Simulation summary

trigonal In6Ag2Ga [P-3m1] was studied in AM05, where its density of states within about 0.2 eV of the Fermi level equals 0.381 states/eV per atom.
Within r2SCAN, CsNa2SbSe4 [I-42m] (+1.6% uniaxial strain along [100], other dimensions held) is found to have an electron effective mass of 0.83 electron masses.
orthorhombic Ba2MnSe4 [Fmmm] (-1% axial strain in the [100] direction) was studied in r2SCAN (remark: not the ground state), where its largest spin moment on one atom equals 3.457 μB, its energy relative to the unstrained cell equals 0.358 meV/atom and its uniaxial stress, positive in tension equals -0.561 GPa.
Within PBEsol+D3(BJ), GaBP2 [P-4m2] is found to have a shear modulus (Hill average) of 81.16 GPa, a Young's modulus (Hill average) of 199.8 GPa, an elastic constant C11 of 239.1 GPa, an elastic constant C12 of 39.28 GPa, an elastic constant C13 of 80.76 GPa and an elastic constant C33 of 238.7 GPa.
NbMoWSSe5 [Cm] (+3.6% biaxial strain in the (001) plane) was studied in LDA, where its density of states within about 0.2 eV of the Fermi level equals 0.339 states/eV per atom.
Within M06-SX, tetragonal Ta2Ir [I4/mmm] is found to have a density of states within about 0.2 eV of the Fermi level of 0.628 states/eV per atom and a mean Fermi velocity of 5.695 10⁵ m/s.
GaB4P4Sb [Imm2] was studied in MACE-MPA-0 (machine-learned potential), where its lowest optical phonon at the zone centre (negative if imaginary) equals 82.37 cm⁻¹.
Ca2ZnWO6 [I4/m] was studied in r2SCAN, where its formation energy equals -2.7 eV per atom.